Simulation summary

According to MACE-MPA-0 (machine-learned potential), Ba4CaBi2O2 (P4/mmm) has a volume of 33.9 Å³ per atom.